Calculated properties

compound  space group  case  method  remark  result
ScCu2Al3  P6/mmm  -  revTPSS  -  calculated Eg 0.00 eV
Lu2Te3  Fddd  (001) surface, 6.3 Å film  HISS+SOC  -  electron affinity 3.33 eV
Co3PtNi3  P63/m  (0001) facet, film thickness 4.1 Å  MACE-MPA-0 (machine-learned potential)  -  surface energy 1.87 J/m²
Ca6Zn5Sn  Immm  -  OFR2  -  electronic DOS in a window of about ±0.4 eV centered on the Fermi energy 0.557 states/eV per atom
HfS  I41md  (110) facet, film thickness 13.1 Å  r²SCAN  -  ionization energy 2.89 eV
BaSbAsP  C2  -  WC  doubtful: it includes the strain energy of another functional's geometry  formation energy referenced to the C2/m phases of BaSbAs2 and BaSbP2 9.263 meV/atom
Ca4GeP  P4/mmm  Cd substitutional on Ca (Cd_Ca), 1 of 16 replaced  HSE06  doubtful: it includes the strain energy of another functional's geometry  ΔE_sub 1.09 eV
Zr6CoIn2  P-62m  Mg substitutional on In (Mg_In), 25% Mg substitution  HSE06  -  electronic DOS in a window of about ±0.4 eV centered on the Fermi energy 0.854 states/eV per atom
ScNbSi  P4/nmm  (001) surface, 14.6 Å film  r²SCAN  -  average nearest-neighbour interatomic distance 2.757 Å; distance between the top and bottom atomic planes of the slab 12.33 Å; separation of the closest pair of atoms 2.722 Å
HfAuZn4  P6/mmm  -  PBEsol  -  electronic DOS in a window of about ±0.2 eV centered on the Fermi energy 0.356 states/eV per atom; G_VRH 49.55 GPa; VRH-averaged elastic modulus E 131.3 GPa; elastic tensor component C11 216.9 GPa; elastic tensor component C12 80.85 GPa; elastic tensor component C13 81.15 GPa
Co5Ni2  -  (001) film, around 11 Å thick, {210} surface in the parent cubic setting, substitutional Cu on the outermost Co sites  HSE06  doubtful: the run may have ended in a false, metastable or unconverged electronic or spin state  total magnetic moment per atom 1.32 μB per atom
TaSn2  P3112  neutral vacancy on the Sn sublattice (V_Sn), 27-atom supercell  r²SCAN  -  electronic DOS in a window of about ±0.4 eV centered on the Fermi energy 0.396 states/eV per atom
FePtNi2  I-4m2  -  PBEsol  -  elastic tensor component C13 189.0 GPa; elastic tensor component C33 324.0 GPa; elastic tensor component C44 126.8 GPa; largest atomic spin magnetic moment 2.911 Bohr magnetons; ν_VRH 0.314
Ag2SiTe3  Cmc21  -  B3PW91  -  calculated Eg 1.64 eV
WPd3  I4/mmm  (100) facet, film thickness 5.8 Å  r²SCAN  -  average nearest-neighbour interatomic distance 2.659 Å; distance between the top and bottom atomic planes of the slab 3.938 Å; separation of the closest pair of atoms 2.630 Å
Ti2TaNbC2  P3m1  -  r²SCAN  -  ΔEf -0.70 eV per atom